Computed values

crystal; symmetry; system; method; result; measured
YNb3O6; P6_322; -; DFT (r2SCAN); compression modulus 169 GPa; -
chalcopyrite lithium indium telluride; I-42d; -; hybrid DFT (HSE06); theoretical band gap 2.26 eV; band gap = 1.46 eV (chalcopyrite)
BaCdSiS4; Ama2; -; DFT (PBEsol); magnetic moment per atom 0.00 μB per atom; -
Gd2Ni2O7; Fd-3m; gap: HSE06, wavelength: 589, thickness: 500; DFT (r2SCAN); theoretical Kane parameter E_p for the transition across the lowest direct bandgap 0.07 eV; -
ScV2MoC3H; R3m; spin-orbit: if heavy; isotropic Eliashberg theory in r2SCAN; superconducting transition temperature from isotropic Eliashberg theory 18.1 K; -
RhPO4; Cmcm; (011) surface; DFT (r2SCAN); E_surf 1.38 J/m2; -
MgTi4N4; I4/m; -; DFT (r2SCAN); E_f -1.64 eV/atom; -
ScHgPb; F-43m; (111) facet; DFT (r2SCAN); E_surf 0.22 J/m2; -